Calculated properties

B3LYP-D4/C-PCM with 12 explicit outer waters gives [Rh(NH3)5(H2O)]³⁺ in aqueous solution (octahedral, singlet) an average Rh–NH3 bond length of 2.078 angstrom, a mean Rh–O(water) bond distance of 2.097 angstrom, a number of hydrogen bonds donated to outer-sphere water molecules of 12 and a number of hydrogen bonds accepted from outer-sphere water molecules of 0.00.